First-principles data

compound; space group; functional; result
C2KNiO6; R-3; r2SCAN+U; "magnetic moment on the nickel atom 1.56 μB; magnetic moment on the oxygen atom -0.07 μB"
CuPd4Pt5; P4/mmm; r²SCAN; "electric field gradient (EFG) V_zz at copper nuclei -0.71 ×10²¹ V/m²; η of the EFG at Cu 0.00; size of the Cu NMR quadrupolar coupling C_Q 3.80 MHz; maximum copper nuclear quadrupole resonance (NQR) frequency 1.90 MHz"